When the gas-phase ligand-exchange reaction ZrCl₄ + Si₂H₆ → ZrHCl₃ + SiH₃SiH₂Cl is calculated with PW6B95-D3(BJ)//ωB97X-D3(BJ) (remark: not checked against measurements), the H(products) − H(reactants) at 298 K is 115.7 kJ mol⁻¹.
When the gas-phase reaction AlH(CH3)F → AlH(CH3) + F is calculated with ωB97M(2)//PBE0-D3(BJ) (remark: not checked against measurements), the 298 K enthalpy of reaction is 664.7 kJ mol⁻¹.
When the gas-phase reaction Ge(hmds)2 + NH3 → Ge(NH2)(hmds) + SiMe3(NHSiMe3) (hmds: bis(trimethylsilyl)amido) is calculated with ωB97M(2)//PBE0-D3(BJ) (remark: not checked against measurements), the molar enthalpy of reaction, Δ_rH_m, at 298 K is -9.6 kJ mol⁻¹.
When the gas-phase oxidative addition MoCp2 + SiH4 → MoH(SiH3)Cp2 is calculated with PW6B95-D3(BJ)//ωB97X-D3(BJ) (remark: the same calculation in ωB97M-V missed its lab check on transition metals' reaction enthalpies), the H(products) − H(reactants) at 298 K is -146.1 kJ mol⁻¹.
We ran rev-vdW-DF2//PBE0-D3(BJ) on the gas-phase reaction Al(CH3CH(CH2)CH3)2Cp → Al(CH3CH(CH2)CH3)Cp + CH3CH(CH2)CH3 (remark: not checked against measurements) and found that its 298 K enthalpy of reaction is 285.7 kJ mol⁻¹.
We ran CCSD(T)//ωB97X-D3(BJ) on the gas-phase reaction CH3C(O)OH + Si(OH)3(Si(OH)3) → SiH(OH)3 + Si(OH)3(OC(O)(CH3)) (second reactant: a molecular model of an oxygen vacancy, which is an Si-Si bond; surface modeled: silica) (remark: not checked against measurements) and found that its H(products) − H(reactants) at 298 K is -138.0 kJ mol⁻¹.
When the gas-phase reaction Ru(chd)(CO)2 + Si(NH2)(OSiH3)3 → RuH(NHSi(OSiH3)3)(chd)(CO)2 (second reactant: a molecular model of an amino group on oxide; surface modeled: silicon oxynitride; chd: 1,3-cyclohexadiene) is calculated with PW6B95-D3(BJ)//ωB97X-D3(BJ) (remark: not checked against measurements; the pair has a much lower bound form, so the molecule may stay on the site instead; a species has a lower, rearranged form; the path may end in a higher isomer of the product), the H(products) − H(reactants) at 298 K is -0.6 kJ mol⁻¹.
We ran r2SCAN-D4//ωB97X-D3(BJ) on the gas-phase reaction Al(CH3CH(CH3)O)(CH3)2 + SiH(OSiH3)3 → AlH(CH3CH(CH3)O)(CH3) + Si(CH3)(OSiH3)3 (second reactant: a molecular model of a hydride; surface modeled: silica) (remark: not checked against measurements) and found that its H(products) − H(reactants) at 298 K is -13.9 kJ mol⁻¹.
When the gas-phase reaction Mo(NtBu)2(StBu)2 + SiH4 → Mo(NtBu)2H(StBu) + SiH3(StBu) is calculated with ωB97M-V//PBE0-D3(BJ) (remark: not checked against measurements), the molar enthalpy of reaction, Δ_rH_m, at 298 K is 55.0 kJ mol⁻¹, the Gibbs free energy of reaction at 298 K and 1 bar is 37 kJ mol⁻¹, the Gibbs free energy of reaction at 500 K and 1 bar is 22 kJ mol⁻¹ and the Gibbs free energy of reaction at 700 K and 1 bar is 8 kJ mol⁻¹.
When the gas-phase protolysis Cu(Me-amd) + HCOOH → Cu(HCOO) + HMe-amd (HMe-amd: N,N'-dimethylacetamidine, Me-amd: N,N'-dimethylacetamidinate) is calculated with PBE0-D3(BJ)//ωB97X-D3(BJ) (remark: the same calculation in ωB97M-V missed its lab check on transition metals' reaction enthalpies), the H(products) − H(reactants) at 298 K is -29.5 kJ mol⁻¹.
When the gas-phase reaction Si(CH3)3(N(C(CH3)(NCH3))(CH3)) → Si(CH2)(CH3)(N(C(CH3)(NCH3))(CH3)) + CH4 is calculated with RPBE//PBE0-D3(BJ) (remark: not checked against measurements), the 298 K enthalpy of reaction is 124.7 kJ mol⁻¹.
We ran optB88-vdW//PBE0-D3(BJ) on the gas-phase reaction Si(CH3)3(OH) → C2H6 + Si(CH3)(OH) (remark: not checked against measurements) and found that its 298 K enthalpy of reaction is 214.5 kJ mol⁻¹.
When the gas-phase reaction VOCl3 + H2O → VOCl2(OH) + HCl is calculated with ωB97M-V//PBE0-D3(BJ) (remark: not checked against measurements), the molar enthalpy of reaction, Δ_rH_m, at 298 K is 0.5 kJ mol⁻¹, the Gibbs free energy of reaction at 298 K and 1 bar is 0.0 kJ mol⁻¹, the Gibbs free energy of reaction at 500 K and 1 bar is -1 kJ mol⁻¹ and the Gibbs free energy of reaction at 700 K and 1 bar is -2 kJ mol⁻¹.
We ran CCSD(T)//PBE0-D3(BJ) on the gas-phase reaction BCl2(NHEt) → BHCl2 + HN=CHMe (remark: not checked against measurements) and found that its molar enthalpy of reaction, Δ_rH_m, at 298 K is 219.1 kJ mol⁻¹.
We ran r2SCAN-D4//ωB97X-D3(BJ) on the gas-phase silylation Rh(hfac)(CO)2 + Si2H6 → Rh(SiH3)(CO)2 + SiH3OC(CF3)(CHC(CF3)(O)) (hfac: hexafluoroacetylacetonate) (remark: not checked against measurements) and found that its H(products) − H(reactants) at 298 K is 81.6 kJ mol⁻¹.
We ran r2SCAN-D4//ωB97X-D3(BJ) on the abstraction reaction MoBr₄ + CH₃ → MoBr₃ + CH₃Br in the gas phase (remark: the same calculation in ωB97M-V missed its lab check on transition metals' reaction enthalpies) and found that its H(products) − H(reactants) at 298 K is 18.6 kJ mol⁻¹.
When the gas-phase reaction Ni(CH2CHCH2)Cp → Ni(CH2CHCH2) + Cp is calculated with ωB97M-V//PBE0-D3(BJ) (remark: not checked against measurements; unsure, as CCSD(T) disagrees), the 298 K enthalpy of reaction is 368.1 kJ mol⁻¹.
When the gas-phase reaction NbH3Cp2 → NbH2(cyclo[CCHCHCHCH])Cp + H2 is calculated with PBE0-D3(BJ) (remark: not checked against measurements), the 298 K enthalpy of reaction is 269.1 kJ mol⁻¹ and the entropy change of the reaction at 298 K and 1 bar is 139 J/(mol K).
We ran optB88-vdW//PBE0-D3(BJ) on the gas-phase reaction Nb((CH3)3CN)(N(CH3)2)3 → Nb((CH3)3CN)(CH3NCH2)(N(CH3)2) + HN(CH3)2 (remark: not checked against measurements) and found that its 298 K enthalpy of reaction is 228.9 kJ mol⁻¹.
We ran r2SCAN-D4//ωB97X-D3(BJ) on the gas-phase silylation Ir(acac)(CO)2 + SiH2Cl2 → Ir(SiHCl2)(CO)2 + Hacac (Hacac: acetylacetone (enol), acac: acetylacetonate) (remark: not checked against measurements) and found that its H(products) − H(reactants) at 298 K is 114.7 kJ mol⁻¹.
We ran PBE0-D3(BJ)//ωB97X-D3(BJ) on the reaction of AlCl₃ with CH₃OH to form Al(CH₃O)Cl₂ and HCl in the gas phase and found that its H(products) − H(reactants) at 298 K is 19.0 kJ mol⁻¹.
When the gas-phase reaction SiI3N(CH3)2 → SiI2N(CH3)2 + I is calculated with RPBE//PBE0-D3(BJ), the 298 K enthalpy of reaction is 229.6 kJ mol⁻¹.
When the gas-phase abstraction MoOCl4 + SiCl3 → MoOCl3 + SiCl4 is calculated with CCSD(T)//ωB97X-D3(BJ) (remark: the same calculation in ωB97M-V missed its lab check on transition metals' reaction enthalpies), the H(products) − H(reactants) at 298 K is -261.2 kJ mol⁻¹.
We ran ωB97M(2)//PBE0-D3(BJ) on the gas-phase reaction Si(OH)(OtBu)3 → Si(OH)2(OtBu)2 + Me2C=CH2 (remark: not checked against measurements) and found that its molar enthalpy of reaction, Δ_rH_m, at 298 K is 66.2 kJ mol⁻¹.
We ran ωB97M(2)//PBE0-D3(BJ) on the gas-phase reaction Hf(vinyl)(OMe)3 → HfH(OMe)3 + C2H2 (remark: not checked against measurements) and found that its molar enthalpy of reaction, Δ_rH_m, at 298 K is 173.7 kJ mol⁻¹.
We ran ωB97M-V//PBE0-D3(BJ) on the gas-phase reaction RuCpEt(CO)2 + NH3 → RuCp(NH2)(CO)2 + C2H6 (remark: not checked against measurements) and found that its molar enthalpy of reaction, Δ_rH_m, at 298 K is 28.1 kJ mol⁻¹, its Gibbs free energy of reaction at 298 K and 1 bar is 25 kJ mol⁻¹, its Gibbs free energy of reaction at 500 K and 1 bar is 23 kJ mol⁻¹ and its Gibbs free energy of reaction at 700 K and 1 bar is 21 kJ mol⁻¹.
We ran ωB97M(2)//PBE0-D3(BJ) on the gas-phase reaction Al(dmap)Cl2 → Al(CH3N(CH2)CH3)Cl2 + CH3CHO (dmap: 1-dimethylamino-2-propoxide) (remark: not checked against measurements) and found that its 298 K enthalpy of reaction is 274.0 kJ mol⁻¹.
When the gas-phase reaction CoCp2 + HF → CoCpF + CpH is calculated with ωB97M-V//PBE0-D3(BJ) (remark: not checked against measurements; unsure, as CCSD(T) disagrees; a ground state's spin is unsure), the molar enthalpy of reaction, Δ_rH_m, at 298 K is 46.6 kJ mol⁻¹, the Gibbs free energy of reaction at 298 K and 1 bar is 30 kJ mol⁻¹, the Gibbs free energy of reaction at 500 K and 1 bar is 20 kJ mol⁻¹ and the Gibbs free energy of reaction at 700 K and 1 bar is 10 kJ mol⁻¹.
When the insertion SiH₂Cl₂(g) + SiCl₂(g) → SiHCl₂SiHCl₂(g) is calculated with r2SCAN-D4//ωB97X-D3(BJ), the H(products) − H(reactants) at 298 K is -147.2 kJ mol⁻¹.
When the gas-phase reaction Zr(CH3O)(MeCp)2(CH3) → Zr(cyclo[C(CH2)CHCHCHCH])(MeCp)(CH3) + CH3OH is calculated with r2SCAN-D4//PBE0-D3(BJ) (remark: not checked against measurements), the 298 K enthalpy of reaction is 226.8 kJ mol⁻¹.
When the bimolecular oxidative-addition reaction between CoCl₂(g) and SiH₄(g) producing CoH(SiH₃)Cl₂(g) is calculated with PW6B95-D3(BJ)//ωB97X-D3(BJ) (remark: the same calculation in ωB97M-V missed its lab check on transition metals' reaction enthalpies; a species has a lower, rearranged form; a species is a high-lying sextet, not what would really form), the H(products) − H(reactants) at 298 K is 296.2 kJ mol⁻¹.
When the gas-phase reaction WO2HCl → WO2 + HCl is calculated with ωB97M-V//PBE0-D3(BJ) (remark: not checked against measurements; spin-contaminated), the molar enthalpy of reaction, Δ_rH_m, at 298 K is 368.2 kJ mol⁻¹, the Gibbs free energy of reaction at 298 K and 1 bar is 327 kJ mol⁻¹, the Gibbs free energy of reaction at 500 K and 1 bar is 299 kJ mol⁻¹ and the Gibbs free energy of reaction at 700 K and 1 bar is 271 kJ mol⁻¹.